Computed values

DFT-PBE run on Sr2ZrTiO6 in I4/m, +3% isotropic strain within the (110) plane (remark: doubtful) finished: hole effective mass mh* harmonically averaged over directions = 1.867 m0
DFT (LDA) run on ordered WS1.25Te0.75 in Pm, at a pressure of 3 GPa finished: hole effective mass mh* harmonically averaged over directions = 1.182 m0
DFT-PBE run on M'-yttrium orthotantalate in P2/c, at a pressure of 2.5 GPa finished: hole effective mass mh* harmonically averaged over directions = 1.957 m0
DFT (r2SCAN) run on Pb3ZrTi2O9 in Pm (remark: doubtful) finished: hole effective mass mh* harmonically averaged over directions = 0.562 m0